DFT results

compound, space group, method, remark, result
Mg3Zn3SnO8, C2/m, PBEsol, doubtful, hole effective mass mh* harmonically averaged over directions 0.795 mₑ
SrCaTe2, R-3m, PBEsol, -, relative total energy (P4/mmm phase taken as zero) -15.09 meV/atom
CsKLi2Te2, P4mm, HSE06, -, calculated E_gap 2.90 eV
Ba2CoAgC, P4/mmm, PBEsol, -, bulk elastic modulus 56 GPa